{"formula": "RbAlAsH", "sg": "P3m1", "xc": "DFT (PBEsol)", "remark": "without LO-TO splitting", "highest Γ-point phonon frequency [cm^-1]": 1603}
{"formula": "monoclinic Co2P2SeS", "sg": "P21", "xc": "PET-OMat-S+D3(BJ) (machine-learned potential)", "E_f [eV per atom]": -0.6}
{"formula": "tetragonal AlIn4Sb5", "sg": "I-4m2", "xc": "r2SCAN meta-GGA", "E_f [eV per atom]": -0.2}
{"formula": "monoclinic Al4SrS7", "sg": "C2/c", "xc": "DFT (PBEsol)", "min. optical phonon freq. at Γ (imag. as negative) [cm^-1]": 28.13, "average electronic part of the relative permittivity": 4.646, "isotropically averaged refractive index n(λ → ∞)": 2.155}
{"formula": "Sn2Ge3S2Te3", "sg": "Cm", "case": "-1% uniaxial strain along [100]", "xc": "PET-MAD-S 1.6 (machine-learned potential)", "volume [Å3/atom]": 27}
{"formula": "orthorhombic NiNb2", "sg": "Fmmm", "xc": "HSE06 hybrid DFT", "polycrystalline shear wave velocity [km s⁻¹]": 2.751, "θ_D from elastic constants [K]": 371.4}
{"formula": "LiBeAs", "sg": "P63/mmc", "measured": "LiBeAs (ZrSiS type, P4/nmm): density = 3.41 g/cm³ (single crystal)", "xc": "r2SCAN meta-GGA", "D_calc [g/cm3]": 3.238, "avg. NN distance r_NN [Å]": 2.409, "a-axis length [Å]": 3.757, "unit cell dimension c [Å]": 7.623, "average As-site bond length (3 nearest neighbors) [Å]": 2.169}
{"formula": "tetragonal IrZrCa", "sg": "P4/nmm", "xc": "PET-OMat-S (machine-learned potential)", "incompressibility [GPa]": 66}
{"formula": "tetragonal ZnCd4S5", "sg": "I-4m2", "xc": "DFT (PBEsol)", "remark": "doubtful", "average electronic part of the relative permittivity": 6.357, "isotropically averaged refractive index n(λ → ∞)": 2.521}
{"formula": "tetragonal CuAuTi4", "sg": "P4/mmm", "case": "lattice fixed to that of Ti4NiCu", "xc": "DFT-LDA", "electronic density of states near the Fermi level (within about 0.2 eV) [states/eV per atom]": 0.599}
{"formula": "InAl3Sb4", "sg": "Pmm2", "case": "+0.8% uniaxial strain along [100]", "xc": "DFT-LDA", "E_strained − E_unstrained [meV per atom]": 0.433, "uniaxial tensile stress (negative in compression) [GPa]": 0.588}
{"formula": "orthorhombic AlGa2P2As", "sg": "Imm2", "xc": "DFT (PBEsol)", "incompressibility [GPa]": 80}
{"formula": "monoclinic CsRbI2S6", "sg": "Pm", "xc": "DFT (PBEsol)", "volume [Å3/atom]": 30}
{"formula": "LaTaN2Se", "sg": "P4mm", "xc": "PET-OMat-S (machine-learned potential)", "shear modulus (VRH average) [GPa]": 41.40, "Young's modulus E in the Hill approximation [GPa]": 109.6, "stiffness matrix element C11 [GPa]": 197.1, "stiffness matrix element C12 [GPa]": 93.01, "stiffness matrix element C13 [GPa]": 67.33, "stiffness matrix element C33 [GPa]": 121.1}
{"formula": "HfPtSi", "sg": "F-43m", "case": "-2% uniaxial strain along [001]", "xc": "DFT-LDA", "E_strained − E_unstrained [meV per atom]": 3.468, "uniaxial tensile stress (negative in compression) [GPa]": -3.080}
{"formula": "monoclinic La2NSeF", "sg": "C2/m", "xc": "r2SCAN+SOC", "volume [Å3/atom]": 22}